formula  space group  case  theory  remark  result
orthorhombic BaCu2P4  Fddd  (010)-oriented surface, film thickness 7.5 Å  DFT (PBEsol)  -  work function Φ 3.60 eV
hexagonal PdCu2Sn2  P-6m2  -  vdW-DF-cx  -  density of states within about 0.2 eV of the Fermi energy 0.295 states/eV per atom
monoclinic Pt2NiCuAl6  Cm  -  r2SCAN meta-GGA  -  lattice parameter a 12.36 Å; lattice parameter b 4.155 Å; lattice constant c 7.226 Å; theoretical density 7.415 g/cc; mean nearest-neighbour distance 2.466 Å; ∠(a, c) of the conventional cell 125.5 deg
tetragonal Ba2As  I4/mmm  (100)-oriented surface, film thickness 4.9 Å  optB88-vdW  -  density of states within about 0.2 eV of the Fermi energy 1.466 states/eV per atom
Sn4As3S  Cmmm  -  HISS  -  density of states within about 0.4 eV of the Fermi energy 0.343 states/eV per atom
CuV2F12  -  nanosheet  LDA+U  -  largest local spin magnetic moment μ_spin 0.772 Bohr magnetons
Zn2GaPN4  I-4  (100) surface, 6.7 Å film  vdW-DF2  doubtful: the gap is so narrow that the bands may be crossed or inverted  theoretical band-gap energy 0.14 eV
monoclinic Ca4Ru2CoIrSn8  Cm  -  BEEF-vdW  -  theoretical band-gap energy 0.00 eV